{"formula": "H-covered 4H-SiC(0001)", "case": "neutral Ge atom on Si's site, 0.98 nm² cell", "xc": "RPBE//r2SCAN+rVV10", "remark": "r2SCAN+rVV10 missed its lab check", "segregation energy from the fifth atomic layer to the top atomic layer (negative if favourable) [eV]": -0.20, "relative energy of the impurity in the third vs. the fifth atomic layer (negative if the third is more stable) [eV]": 0.01}
{"formula": "perovskite CaTiO3:La,Al (3 La_Ca + 3 Al_Ti per 8 f.u.)", "case": "one quasi-random cell, stress-free, space group P1, pseudocubic axes a ≤ b ≤ c", "xc": "DFT-PBEsol", "remark": "the same calculation in r2SCAN+rVV10 missed its lab check; the perovskite cell's tilts and polarity may come from its cation order; the cell is polar, so this may be a frozen ferroelectric's response", "wavenumber of the soft transverse optical phonon polarised along a [1/cm]": 112, "soft TO mode frequency for E ∥ b [1/cm]": 156, "c-axis soft-mode frequency [1/cm]": 143, "soft-mode fraction of the ionic dielectric constant along a": 0.24, "soft-mode fraction of the ionic dielectric tensor component ε_ion,bb": 0.20, "soft-mode fraction of the ionic dielectric constant along c": 0.11}
{"formula": "the reaction Si(CH3)2(N(C(CH3)(NCH3))(CH3))* → Si(CH3)(N(C(CH3)(NCH3))(CH3))* + CH3* on Ru(0001)", "xc": "harmonic transition-state theory on r2SCAN+rVV10//rev-vdW-DF2", "remark": "the same calculation in rev-vdW-DF2 missed its lab check on barriers", "log10(k_1/s⁻¹), forward step, T = 200 °C": 9.0, "log10(k_1/s⁻¹), forward step, T = 300 °C": 9.7, "log10(k_1/s⁻¹), forward step, T = 400 °C": 10.3, "log10 k_b (s⁻¹ per site, unit coverages) at 300 °C": 3.5}
{"formula": "amorphous HfO2 with 6.7 OH/nm²", "case": "reaction O-[C3H9Si]* + HfCpCl3 → O-Hf(C5H5)Cl2* + [C3H9Si]Cl (HfCpCl3 = trichloro(cyclopentadienyl)hafnium) at a full inhibitor layer of (dimethylamino)trimethylsilane (bound by SiMe3(NMe2) + H* → SiC3H9* + C2H7N; 2.5 per nm²), less one molecule per cell,, 1.19 nm² cell", "xc": "rev-vdW-DF2//r2SCAN+rVV10", "remark": "not checked against measurements; one patch of a glass that a learned potential made", "transition-state energy referenced to the reactants at infinite separation [eV]": 1.08, "activation barrier relative to the adsorbed state [eV]": 2.04, "ΔE_r for forming the adsorbed products from the non-interacting reactants [eV]": -0.32, "E(separated products) − E(separated reactants) [eV]": -0.17}